[MACE-MPA-0 (machine-learned potential)] Co4CuFePdPt5 in Pm: volume = 13.7 Å³/atom
[DFT (r2SCAN)] In2SiO5 in P-1: unit-cell parameter a = 6.292 Å, lattice parameter b = 7.685 Å, unit cell dimension c = 8.609 Å
[HLE16] BiHf2NaO6 in R3, P_O center (2-fold site), sublattice concentration 1/18: M_tot per cell = 1.004 μB
[DFT-PBEsol] N7NbTa6 in Amm2: near-Fermi-level density of states (DOS, window half-width ≈ 0.4 eV) = 0.075 states/eV per atom